With r2SCAN0, we obtain for SrMgCuF8 [Cm] (remark: doubtful: it includes the strain energy of another functional's geometry) a mixing energy relative to Mg2CuF8 and Sr2CuF8 in the C2/m structure of 21.42 meV per atom.